DFT results

1. tungsten impurity at the CSL Σ9 (221)[1-10] symmetric tilt boundary in fcc copper, area per solute atom of 0.77 nm²: RPBE (remark: only its sign in r2SCAN was checked against measurements) Rice-Wang ΔW_sep per solute, most favorable free-surface site on either side of the fracture (< 0 embrittling) -0.02 eV
2. fluorine interstitial at the coincident-site interface joining the tetragonal polymorph of MoSi2(110) to the Ti-terminated TiN(111) face, 1 solute per 0.71 nm², 4:9 surface unit cell match, twist angle 0.1°, TiN strain 0.9% and 0.6%: PBEsol (remark: the same calculation in r2SCAN missed its lab check; an idealized interface, with no sites tried inside the TiN; the conductor would break within itself first) solute-induced change in the work of separation per solute atom in the Rice-Wang model, solute on the MoSi2 side after fracture (negative = embrittling) -2.16 eV
3. Zn at the (11-21)[1-100] symmetric tilt grain boundary in hcp Ru, one solute atom per 0.84 nm²: PBEsol (remark: only its sign in r2SCAN was checked against measurements) Rice-Wang change in cleavage work per impurity atom (negative when embrittling), impurity left in place on cleavage -1.37 eV
4. substitutional Cl on Si sites at the (113) twin boundary of C54-TiSi2, solute coverage of one atom per 0.72 nm², a < b < c setting: r2SCAN (remark: not checked against measurements; the fracture surfaces are metastable) Rice-Wang change in cleavage work per impurity atom (negative when embrittling), impurity left in place on cleavage -2.69 eV, change in work of separation per unit area (solute left in its as-cleaved position) -0.60 J/m2, solute segregation energy to the free surface of TiSi2, substitutional bulk reference, no migration to another surface site after cleavage (negative favours segregation) -3.63 eV